Simulation summary

gallium nitride, substitutional copper on the gallium site (Cu_Ga), charge 0, spin 1, about Cs symmetry, nucleus: Ga with 4 N at 1.94 to 1.96 Å, 3.18 Å from the atom with the most spin; DD-PBE0 on HSE06 geometries (remark: the isotropic part lacks core polarization); isotropic hyperfine parameter a(⁶⁹Ga): -18.2 MHz; ⁶⁹Ga anisotropic hyperfine parameter b (A∥ = a + 2b): 1.59 MHz